Simulation summary

Within vdW-DF2, P2SiZr6 (P-62m) is found to have a density of states within about 0.2 eV of the Fermi level of 0.324 states/eV per atom.

GeIn6Sr2 (P-3m1) was studied in DFT-r2SCAN, where its density of states within about 0.2 eV of the Fermi level equals 0.454 states/eV per atom, its shear modulus (Hill average) equals 17.91 GPa, its Young's modulus (Hill average) equals 47.11 GPa, its elastic constant C11 equals 65.67 GPa, its elastic constant C12 equals 29.72 GPa and its elastic constant C13 equals 31.83 GPa.

AgCuS3 (C2) was studied in DFT-PBEsol, where its density of states within about 0.2 eV of the Fermi level equals 0.593 states/eV per atom.

CoCuNiW (F-43m) (in the WRhCoCu lattice) was studied in MGGAC (remark: doubtful), where its density of states within about 0.2 eV of the Fermi level equals 0.306 states/eV per atom and its largest spin moment on one atom equals 1.671 μB.

Within LDA (VWN), Fe2InSi (P4/mmm) is found to have a density of states within about 0.2 eV of the Fermi level of 1.044 states/eV per atom, a mean Fermi velocity of 2.320 10⁵ m/s, a spin polarisation near the Fermi level of -48.14 % and a largest spin moment on one atom of 0.659 μB.

C2CdGeZr4 (P-6m2) was studied in rSCAN, where its density of states within about 0.2 eV of the Fermi level equals 0.443 states/eV per atom.

Within DFT-HSE06, dichromium boride (I4/mcm) (under uniaxial strain of +2% in the [001] direction) is found to have a density of states within about 0.2 eV of the Fermi level of 0.392 states/eV per atom, an energy relative to the unstrained cell of 4.957 meV/atom and a uniaxial stress, positive in tension of 8.232 GPa.

Ge2NiPd (P21/m) was studied in BLYP, where its density of states within about 0.2 eV of the Fermi level equals 0.342 states/eV per atom.